Calculated properties

The band of the symmetric C-H stretch of CH3 bonded to Al (2 modes per cell) at the reacting site after the step Hf-O-H* + AlMe3 → Hf-O-AlMe2* + CH4 (earlier: HfCl4 binds at O-H and loses Cl as HCl, then H2O replaces the grafted group's Cl with OH, releasing HCl (three times)) on Q³ α-cristobalite SiO₂(101) surface (4.9 SiOH nm⁻²) (1.6 nm² cell) was studied in rev-vdW-DF2 (remark: such values missed their lab check in r2SCAN+rVV10; the product may have lower forms), where its mean harmonic wavenumber weighted by IR intensity equals 2913 cm⁻¹.

The band of the O-H stretch of OH bonded to two Zn (one mode per cell) at the reacting site before the step O-H* + Si(OEt)4 → O-Si(OEt)3* + EtOH on amorphous InGaZnO4 with 6.9 OH per nm² (1.2 nm² cell) was studied in DFT (PBEsol) (remark: such values missed their lab check in r2SCAN+rVV10; one small patch, and a learned potential made the glass), where its harm. freq. equals 3712 cm⁻¹.